bromine [I4/mmm] was studied in RPA@r²SCAN, where its total-energy difference E − E_Cmce equals 350.0 meV per atom.
carbon disulfide [Pa-3] was studied in PBE0 (remark: doubtful: it includes the strain energy of another functional's geometry), where its total-energy difference E − E_Cmce equals 1601 meV per atom.